First-principles data

When a vacancy on the silicon sublattice (VSi) in 4H-SiC (4H polytype, charge -3, spin 1/2, on the quasi-cubic site of Si, about Cs symmetry, nucleus: C with 3 Si at 1.78 to 1.79 Å, 3.39 Å from the atom with the most spin, mean of 2 alike) is calculated with r2SCAN on HSE06 geometries, the net spin on the atom (in its Voronoi cell) is 0.075 electrons.
When B on Si's site next to In on Si's site in diamond cubic Si (space group Fd-3m) (charge -1, spin 1/2, about C3v symmetry, nucleus: Si with 4 Si at 2.36 Å, 5.69 Å from the atom with the most spin, mean of 3 alike) is calculated with DFT-HSE06, the net spin on the atom (in its Voronoi cell) is 0.013 electrons, the net s spin on the atom (in its PAW sphere) is 0.001 electrons and the net p spin on the atom (in its PAW sphere) is 0.005 electrons.